First-principles data

Calculations on CaRh6Si3Sb (P-6m2) with r²SCAN yield a compression modulus of 189 GPa. With r²SCAN+rVV10, we obtain for the (001) surface of AlSn16(BF4)7F28 (Cm) a surface formation energy of 0.17 J/m2. In the lab, Cd (P63/mmc) shows a density of 8.64 g/cm³ (given as specific gravity) and a cohesive energy of 26.5 kcal/mol (sublimation enthalpy at 298 K). With r²SCAN+rVV10, we obtain for face-centered cubic cadmium a volumetric mass density of 8.83 g/cc, a cohesion energy of 1.31 eV/atom and a DOS(E_F) of 0.337 per eV per atom. With r²SCAN, we obtain for CeZr3O8 (I-42m) a volumetric mass density of 6.32 g/cc, a signed distance to the hull of all other phases (positive above) of 55 meV per atom and a cohesion energy of 7.33 eV/atom. With r²SCAN+U, we obtain for beta-Sr2CrO4 (remark: the magnetic order is undecided) a highest magnetic moment on any atom of 1.52 Bohr magnetons, a μ_0M of 0.00 T and an energy of the lowest non-ferromagnetic order relative to the ferromagnetic state of -1 meV per magnetic atom. With the study of a defect (r²SCAN+rVV10, against HSE06's band edges), we obtain for interstitial Br in beta-InSe (P63/mmc) an E_form (mid-gap Fermi level, growth conditions favoring the defect) of 0.51 eV and an energy to form the interstitial from its elemental reservoir at a mid-gap Fermi level of -0.72 eV. With r²SCANh, we obtain for AgCu23Ta8Se32 (P-42m) an E_f of -0.65 eV/atom. With r²SCAN, averaged at 300 K, over all directions, we obtain for beta-indium sulfide a direction-averaged hole mass of 1.58 mₑ.